First-principles data

When chalcopyrite As2MgSi is calculated with r2SCAN+D3(BJ), the hole mass (harmonic mean over directions) is 0.263 m_e, the shear modulus (Hill average) is 32.34 GPa, the Young's modulus (Hill average) is 83.85 GPa, the elastic constant C11 is 109.8 GPa and the elastic constant C12 is 48.63 GPa.
When ordered Hf0.5Zr0.5O2 [P-4m2] (-1.6% [110] uniaxial strain) is calculated with DFT (r2SCAN) (remark: doubtful), the hole mass (harmonic mean over directions) is 1.282 m_e.
When ordered WS1.75Te0.25 [P3m1] (-1.5% [11-20] uniaxial strain) is calculated with PBE+D3(BJ), the hole mass (harmonic mean over directions) is 1.029 m_e, the energy relative to the unstrained cell is 3.158 meV/atom and the uniaxial stress, positive in tension is -3.680 GPa.
We ran DFT (PBEsol) on GeO4Zr [P4/nbm] (remark: doubtful) and found that its hole mass (harmonic mean over directions) is 3.119 m_e.
When Al5B2P7 [Imm2] (+1.5% (001) biaxial strain) is calculated with mBJ, the hole mass (harmonic mean over directions) is 0.392 m_e.
We ran DFT (LDA) on In5N8Y3 [Cmm2] (+2.4% (001) biaxial strain) (remark: doubtful) and found that its hole mass (harmonic mean over directions) is 0.516 m_e and its energy relative to the unstrained cell is 16.09 meV/atom.
When SeZn (+3.6% (001) biaxial strain) is calculated with rev-vdW-DF2, the hole mass (harmonic mean over directions) is 0.190 m_e. Experimentally, unstrained SeZn (zincblende, F-43m) has a hole mass of 0.6 m_e (300 K).
We ran DFT (PBEsol) on CsI3Sr [Pm-3m] (remark: doubtful) and found that its hole mass (harmonic mean over directions) is 1.154 m_e.
We ran DFT (r2SCAN) on CdPb2Te3 [P-3m1] and found that its hole mass (harmonic mean over directions) is 0.440 m_e.
When Ca2BiNbO6 [Amm2] is calculated with r2SCAN+rVV10 (remark: doubtful), the hole mass (harmonic mean over directions) is 1.515 m_e.
We ran DFT (LDA) on Sn3PO4F3 [R3] (-0.5% biaxial strain in the (0001) plane) and found that its hole mass (harmonic mean over directions) is 2.498 m_e, its energy relative to the unstrained cell is 0.119 meV/atom and its mean in-plane stress, positive in tension is -0.218 GPa.
When C4Fe3Ru [R3] ((11-20)-plane biaxial strain: -2.25%, cell clamped out of plane) is calculated with GLLB-SC (remark: doubtful: the k-points may have missed a band edge, or a crossing of bands), the hole mass (harmonic mean over directions) is 2.642 m_e.
When Bi2O6ScY [P3m1] is calculated with DFT (PBE), the hole mass (harmonic mean over directions) is 0.565 m_e.
When AsIn6P5 [C222] (-2.4% (001) biaxial strain) is calculated with DFT (PBEsol), the hole mass (harmonic mean over directions) is 0.088 m_e, the energy relative to the unstrained cell is 8.477 meV/atom and the mean in-plane stress, positive in tension is -2.223 GPa.
When a sheet of ordered HfTe0.5Se0.5S (+1% in-plane biaxial strain) is calculated with DFT (r2SCAN), the hole mass (harmonic mean over directions) is 0.245 m_e, the energy relative to the unstrained cell is 2.067 meV/atom and the mean in-plane stress, positive in tension is 0.861 N/m.
When ordered TiPtGe0.5Si0.5 [R3m] (+1% (11-20) biaxial strain) is calculated with PW91, the hole mass (harmonic mean over directions) is 0.692 m_e.